Compound & Symmetry & System & Theory & Remark & Electron effective mass m* [m₀] \\
\hline
AsCl5 & P21/c & fixed SbCl5 cell & DFT (LDA) & - & 1.41 \\
C4H8N3O4P & P1 & - & r2SCAN+D3(BJ) & doubtful & 4.82 \\
BiLaSrBaO6 & Cm & fixed BaSrLaTaO6 cell & DFT-PBEsol & - & 0.46 \\
Nb2FeS6 & Cm & ε = +1.6% along [010], all other strain components zero & vdW-DF-C09 & - & 0.52 \\
double perovskite BiKCs2Br6 & - & - & DFT-r2SCAN & - & 0.55 \\
C10H6P4O4 & Fmmm & - & DFT (LDA) & doubtful: the gap is so narrow that the bands may be inverted & 0.17 \\
Hg2PdK2Cl8 & C2/m & (100) in-plane biaxial strain of +3% & DFT-r2SCAN & doubtful & 1.72 \\
SeS & P1 & (001) in-plane biaxial strain of +2% & r2SCAN+D3(BJ) & doubtful: it relaxed to a cell whose proportions differ from the given one's by over 8% & 0.86 \\
LiBrF6 & R-3m & - & DFT-PBEsol & doubtful & 2.72 \\
KNbO3 & P4mm & +5.4% shear strain between [110] and [001] & DFT-HSE06 & doubtful: the cells may differ in a second way, such as a distortion that only some of them made, so their differences needn't come from the stated change & 0.54 \\
SrCs2F4 & I4/mmm & - & r2SCAN+SOC & - & 0.48 \\
borazine (BNH2) & - & pressurized to 1 GPa & HSE06+D3(BJ) & - & 1.46 \\